{"formula": "HgCdOSe", "sg": "No. 29", "case": "neutral Se vacancy", "xc": "DFT (r2SCAN)", "change of the net moment by a vacancy [μB]": 0.00}
{"formula": "SrIn2P2", "sg": "P63/mmc", "xc": "DD-r2SCANH with spin-orbit coupling", "calculated band gap [eV]": 1.2}
{"formula": "ordered MgSe0.75S0.25", "sg": "No. 160", "xc": "r2SCAN+rVV10", "formation energy [eV per atom]": -1.5}
{"formula": "BiHgO3", "sg": "No. 167", "xc": "DFT (r2SCAN)", "formation energy [eV per atom]": -0.7}
{"formula": "Ag2ZnGeS4", "sg": "No. 121", "xc": "r2SCAN+rVV10", "shear modulus [GPa]": 20, "Young's modulus [GPa]": 54}
{"formula": "wurtz-kesterite Ag2ZnSiS4", "xc": "derived from a search for surface states (r2SCAN)", "share of the crystal's semilocal gap that the face keeps [%]": 97}
{"formula": "ordered Hg0.25Zn0.75Se", "sg": "No. 31", "case": "As atom occupying a Se lattice site", "xc": "the study of a defect (r2SCAN+rVV10, against HSE06's band edges, with one trapped carrier's self-interaction removed)", "defect's formation energy in mid-gap, under the growth that favours it [eV]": 1.12, "defect's formation energy in mid-gap on its cheapest site, under the growth that favours it [eV]": 1.07}